First-principles data

Mg3Cu7Zn2 in R-3m; DFT-r2SCAN; interband imaginary permittivity ε″ at 3 eV 7.1; interband imaginary permittivity ε″ at 5 eV 4.0
Hf2Fe3Pt in P6_3/mmc; DFT-r2SCAN; interband imaginary permittivity ε″ at 0.5 eV 62; interband imaginary permittivity ε″ at 0.75 eV 59; interband imaginary permittivity ε″ at 1 eV 56; interband imaginary permittivity ε″ at 1.25 eV 50; interband imaginary permittivity ε″ at 1.5 eV 40; interband imaginary permittivity ε″ at 2 eV 24
Hf2CoP in P2_1/m; DFT-r2SCAN; interband imaginary permittivity ε″ at 3 eV 13; interband imaginary permittivity ε″ at 5 eV 12
SmMgGa in P-62m; DFT-r2SCAN; interband imaginary permittivity ε″ at 0.5 eV 22; interband imaginary permittivity ε″ at 0.75 eV 38; interband imaginary permittivity ε″ at 1 eV 44; interband imaginary permittivity ε″ at 1.25 eV 41; interband imaginary permittivity ε″ at 1.5 eV 31; interband imaginary permittivity ε″ at 2 eV 27
Ba2Bi2O5 in P4/mmm; DFT-r2SCAN; interband imaginary permittivity ε″ at 3 eV 3.9; interband imaginary permittivity ε″ at 5 eV 4.1
Ba2AuGa7 in P4mm; DFT-r2SCAN; interband imaginary permittivity ε″ at 0.5 eV 79; interband imaginary permittivity ε″ at 0.75 eV 39; interband imaginary permittivity ε″ at 1 eV 29; interband imaginary permittivity ε″ at 1.25 eV 20; interband imaginary permittivity ε″ at 1.5 eV 23; interband imaginary permittivity ε″ at 2 eV 21
Ta2Ru5Rh in Pbam; DFT-r2SCAN; interband imaginary permittivity ε″ at 3 eV 32; interband imaginary permittivity ε″ at 5 eV 14
Ca5In4Ga in P4/mmm; DFT-r2SCAN; interband imaginary permittivity ε″ at 3 eV 8.4; interband imaginary permittivity ε″ at 5 eV 5.1
Sr2PtZn3 in Fmmm; DFT-r2SCAN; interband imaginary permittivity ε″ at 3 eV 6.2; interband imaginary permittivity ε″ at 5 eV 3.5
Pd9Ga2Sn in P4/mmm; DFT-r2SCAN; interband imaginary permittivity ε″ at 0.5 eV 33; interband imaginary permittivity ε″ at 0.75 eV 23; interband imaginary permittivity ε″ at 1 eV 23; interband imaginary permittivity ε″ at 1.25 eV 30; interband imaginary permittivity ε″ at 1.5 eV 40; interband imaginary permittivity ε″ at 2 eV 35
Y3Au2Ga in P4/mmm; DFT-r2SCAN; interband imaginary permittivity ε″ at 0.5 eV 57; interband imaginary permittivity ε″ at 0.75 eV 58; interband imaginary permittivity ε″ at 1 eV 30; interband imaginary permittivity ε″ at 1.25 eV 23; interband imaginary permittivity ε″ at 1.5 eV 21; interband imaginary permittivity ε″ at 2 eV 16
Ca3Pd9GeB2 in P-3m1; DFT-r2SCAN; interband imaginary permittivity ε″ at 3 eV 8.8; interband imaginary permittivity ε″ at 5 eV 4.6
Cu3Au12In in P4/mmm; DFT-r2SCAN; interband imaginary permittivity ε″ at 3 eV 9.6; interband imaginary permittivity ε″ at 5 eV 5.0
Y4Pd3Cu in Pmm2; DFT-r2SCAN; interband imaginary permittivity ε″ at 0.5 eV 46; interband imaginary permittivity ε″ at 0.75 eV 44; interband imaginary permittivity ε″ at 1 eV 32; interband imaginary permittivity ε″ at 1.25 eV 25; interband imaginary permittivity ε″ at 1.5 eV 17; interband imaginary permittivity ε″ at 2 eV 14
La3AgAl2 in P4/mmm; DFT-r2SCAN; interband imaginary permittivity ε″ at 0.5 eV 27; interband imaginary permittivity ε″ at 0.75 eV 30; interband imaginary permittivity ε″ at 1 eV 38; interband imaginary permittivity ε″ at 1.25 eV 35; interband imaginary permittivity ε″ at 1.5 eV 38; interband imaginary permittivity ε″ at 2 eV 21
SrMg3Rh in Pm-3m; DFT-r2SCAN; interband imaginary permittivity ε″ at 3 eV 12; interband imaginary permittivity ε″ at 5 eV 3.3
NbCo4Cu in F-43m; DFT-r2SCAN; interband imaginary permittivity ε″ at 3 eV 20; interband imaginary permittivity ε″ at 5 eV 9.2
Y6GeTe3S2 in C2/m; r2SCAN+rVV10; interband imaginary permittivity ε″ at 3 eV 6.6; interband imaginary permittivity ε″ at 5 eV 8.1
Ca3AgAu2 in P4/mmm; DFT-r2SCAN; interband imaginary permittivity ε″ at 0.5 eV 12; interband imaginary permittivity ε″ at 0.75 eV 4.5; interband imaginary permittivity ε″ at 1 eV 3.2; interband imaginary permittivity ε″ at 1.25 eV 3.4; interband imaginary permittivity ε″ at 1.5 eV 3.2; interband imaginary permittivity ε″ at 2 eV 6.5
Sc2Rh5Si in Pbam; DFT-r2SCAN; interband imaginary permittivity ε″ at 3 eV 18; interband imaginary permittivity ε″ at 5 eV 12
Mn3Ni4Zn in R-3m; DFT-r2SCAN; interband imaginary permittivity ε″ at 3 eV 11; interband imaginary permittivity ε″ at 5 eV 6.9
Ta3Ru4Zn in Pmmm; DFT-r2SCAN; interband imaginary permittivity ε″ at 3 eV 27; interband imaginary permittivity ε″ at 5 eV 14
Cu2SiTe4 in P-42m; r2SCAN+rVV10; interband imaginary permittivity ε″ at 0.5 eV 40; interband imaginary permittivity ε″ at 0.75 eV 17; interband imaginary permittivity ε″ at 1 eV 7.5; interband imaginary permittivity ε″ at 1.25 eV 2.4; interband imaginary permittivity ε″ at 1.5 eV 2.1; interband imaginary permittivity ε″ at 2 eV 3.2
Zr2Zn3Ga3 in Pmmm; DFT-r2SCAN; interband imaginary permittivity ε″ at 0.5 eV 13; interband imaginary permittivity ε″ at 0.75 eV 12; interband imaginary permittivity ε″ at 1 eV 11; interband imaginary permittivity ε″ at 1.25 eV 11; interband imaginary permittivity ε″ at 1.5 eV 14; interband imaginary permittivity ε″ at 2 eV 19